DFT results

Calculations on a Ga vacancy with added 2 H near the interface of amorphous Al2O3 on amorphous InGa3Zn2O8 (2.2 Å into the amorphous InGa3Zn2O8 from interface 1) with HSE06 (remark: one site in one model; not checked against measurements) yield a binding energy (positive if bound) relative to 2 separate atoms of interstitial H 5.5 Å into the amorphous InGa3Zn2O8 (Fermi level at the VBM of amorphous InGa3Zn2O8) of -0.99 eV.